DFT results

YCuOBr2 (P4/nmm), (001) surface | r2SCAN meta-GGA | E_surf: 0.03 J/m²
FeHfTe (F-43m), (110)-oriented surface | r2SCAN+rVV10 | ionization energy (IE) calculated with a semilocal XC functional: 3.84 eV | electron affinity at the semilocal level: 2.44 eV
Ag2Hg2SiS5 (C2) | G0W0 from r2SCAN (with r2SCAN's spin-orbit coupling added) | calculated direct bandgap Eg,dir (G0W0 with SOC): 1.49 eV | smallest vertical gap minus band gap by single-shot GW including spin-orbit effects: 0.00 eV
K8Sr8PbSn7HCl38F (P1) | HSE06 hybrid DFT | calculated bandgap energy: 3.90 eV
Sn₅O₈ (P2₁/c) | HSE06 hybrid DFT | calculated bandgap energy: 2.14 eV
CaV2O6 (C2/m) | r2SCAN meta-GGA | formation energy from the elements: -2.82 eV per atom [measured: formation enthalpy -2330 kJ/mol, or -2.683 eV/atom (298 K)]
InBr (Fm-3m) | HSE06 hybrid DFT | formation energy from the elements: -0.70 eV per atom [measured: InBr (Cmcm): formation enthalpy -175 kJ/mol (298 K)]
Y₂CF₂ (P-3m1), (0001)-oriented surface | r2SCAN+D4 | ionization potential (IP): 4.07 eV